crystal, case, theory, remark, energy change on moving the solute from a substitutional site in bulk W to the segregation site [eV]
Ag segregant at the Σ3 (111)[1-10] STGB in bcc W, "substitutional at the most open W site, one solute per 0.70 nm²", r2SCAN meta-GGA, this method missed its lab check, -1.44